Zr4RuRh3 (space group Amm2) by DFT-r2SCAN => density of states within about 0.4 eV of the Fermi level 0.442 states/eV per atom, shear modulus (Hill average) 63.37 GPa, Young's modulus (Hill average) 169.9 GPa, Poisson's ratio (Hill average) 0.340, longitudinal speed of sound in a polycrystal 5.398 km/s, transverse speed of sound in a polycrystal 2.656 km/s
Al3PAs2(100) slab (space group No. 5), 5.9 Å film by HISS => computed smallest direct gap 1.264 eV
Cs4Pb4I7Cl5 (space group No. 6) by DFT-PBEsol => formation energy -1.34 eV/atom
Hf2Sn (space group No. 139) by mBEEF => volume 21.0 Å³/atom
NiCu2 (space group No. 164), neutral Ni vacancy defect, 27-atom cell by DFT-r2SCAN => mean outward shift of the defect site's first shell of neighbours -0.009 Å, largest shift of a host atom 0.041 Å
W2MoCrN4 (space group P-62m) by vdW-DF2 (remark: doubtful: it includes the strain energy of another functional's geometry) => formation energy -0.09 eV/atom
TiTaIn2(110) slab (space group No. 123), 6.2 Å film by DFT-r2SCAN => work function 4.21 eV
Eu2PBr (space group No. 166) by DFT-PBEsol => lattice constant a 4.205 Å, lattice constant c 20.97 Å, density 6.436 g/cm³, mean distance to the nearest neighbour 2.931 Å, shortest distance between two atoms 2.866 Å; vs experiment: a = 4.385, c = 21.9 Å (anti-NaFeO2 type)
TiNiSnS3, Bi dopant on a Sn site in a sheet, 1 in 6 by optB86b-vdW (remark: doubtful: it includes the strain energy of another functional's geometry) => substitution energy 0.48 eV
KCNSe (space group No. 14) by r2SCAN+D3(BJ)-ATM => volume 24.0 Å³/atom
InGaAsSb (space group No. 99), Ge dopant on an As site, 1 in 8 by DFT-r2SCAN => lattice constant a 3.850 Å, lattice constant c 7.022 Å, mean distance from the doped site to its 5 nearest neighbours 2.705 Å, change in volume per atom -0.092 %
TiAu4(101) slab (space group No. 87), 16.9 Å film by DFT-PBEsol => surface energy 1.73 J/m2
MnS2, sheet by DFT-r2SCAN => ionization energy 6.02 eV
Sc4BiSb2 (space group No. 122) by DFT-r2SCAN => lattice constant a 8.770 Å, lattice constant c 8.707 Å
Cs2KRbTe6 (space group No. 8) by MGGAC (remark: doubtful) => hole mass (harmonic mean over directions) 1.597 m_e
ZrTiPdIn (space group P4mm), (110) surface, 6.4 Å film by DFT-r2SCAN => density of states within about 0.2 eV of the Fermi level 0.762 states/eV per atom